DFT results

| compound | space group | system | functional | Bader charge of Sb (one atom 0.0 Å from the defect's centre) [e] | Bader charge of Sb (mean over 4 atoms 2.9 Å from the defect's centre) [e] | Bader charge of Ga (mean over 3 atoms 4.3 Å from the defect's centre) [e] | Bader charge of Ga (mean over 9 atoms 4.4 Å from the defect's centre) [e] | Bader charge of Sb (mean over 3 atoms 5.1 Å from the defect's centre) [e] |
|---|---|---|---|---|---|---|---|---|
| zinc-blende GaSb | F-43m | Sb on Ga's site, charge 0 | DFT-r2SCAN | 0.17 | -0.29 | 0.31 | 0.31 | -0.31 |